DFT results

GaP with an Al2O3 overlayer
functional: r²SCAN
remark: a learned potential made the glass; this method failed its lab check
dielectric layer mass density: 3.015 g/cm^3
high-frequency dielectric constant of the insulator: 2.713